First-principles data

PBE gives YIn2GaO6 in R3, No. 146 (under uniaxial strain of +1% in the [1-100] direction) a CBM effective mass of 0.25 m_e.